Calculated properties

Calculations on the recoil ejection of MoCl from the surface of MoS<sub>2</sub> monolayer with S partially exchanged for Cl (1.4 × 10¹⁴ cm⁻²) (MoCl with its shared ligands kicked outward normal to the surface, its Mo bonded to 5 surface S atoms and its Cl atoms making 2 bonds to surface Mo, Mo 1.77 Å under the uppermost atom, 1.40 nm², 0 K) with r2SCAN molecular dynamics (remark: not checked against measurements) yield an outward kinetic energy left to the MoCl once it has escaped (estimated after a recoil of 15.32 eV) of 0.49 eV.